Computed values

| crystal | space group | system | method | remark | result |
|---|---|---|---|---|---|
| C2 Cr3 Mo1 Nb1 | Cm, no. 8 | - | PET-OMat-S (machine-learned potential) | - | volume 10.8 Å³/atom |
| Be2 Li1 Na1 Sb2 | P4mm, no. 99 | - | PBEsol+D3(BJ) | doubtful: it includes the strain energy of another functional's geometry | energy of mixing from NaBeSb and LiBeSb in the P4/nmm structure 34.43 meV/atom |
| (11-20)-oriented Co4 Pt1 Rh2 surface | R3m, no. 160 | 6.5 Å thick | DFT (PBEsol) | - | mean distance to the nearest neighbour 2.405 Å; distance between the film's outermost nuclei 5.393 Å; shortest distance between two atoms 2.310 Å |
| Fe1 Ir6 W1 | P4/mmm, no. 123 | neutral iridium-on-iron antisite, calculated in a cell of 32 atoms | hybrid DFT (HSE06) | - | density of states within about 0.4 eV of the Fermi level 0.401 states/eV per atom; spin polarisation near the Fermi level -0.11 %; net spin moment of the cell 2.987 μB; largest spin moment on one atom 3.759 μB |